| compound | space group | case | theory | remark | volume per atom [Å³/atom] |
|---|---|---|---|---|---|
| Sr₂LaNbO₆ | P4/mmm, #123 | - | MACE-MPA-0 (machine-learned potential) | - | 16.5 |
| SnSi₂CGe₂ | Imm2, #44 | +1.6% uniaxial strain along [010] | DFT-PBE | - | 20.0 |
| Cd₄CuGaO₆ | P2/m, #10 | - | DFT-r2SCAN | - | 12.2 |
| ordered ZrS₀.₅Se₁.₅ | P3m1, #156 | - | GFN1-xTB (tight binding) | doubtful: it relaxed to a cell whose proportions differ from the given one's by over 8% | 23.1 |
| ordered Hf₀.₂₅Zr₀.₂₅Ti₀.₅N | Pmmm, #47 | - | SevenNet-l3i5 (machine-learned potential) | - | 10.9 |
| ordered GaP₀.₅Sb₀.₅ | P-4m2, #115 | - | DFT-r2SCAN | - | 24.3 |
| HfTiS4 | P-4m2 | - | DFT-PBEsol | - | 18.6 |
| cubic trilithium bismuthide | - | - | DFT-PBEsol | - | 18.3 |